Computed values

PBEsol run on Mn at the Σ11 (113)[1-10] symmetric tilt grain boundary of fcc Ir, area per solute atom of 0.86 nm² (remark: the same calculation in r2SCAN missed its lab check) finished: segregation energy from a substitutional site in bulk Ir (negative if bound) (most stable site) = -0.05 eV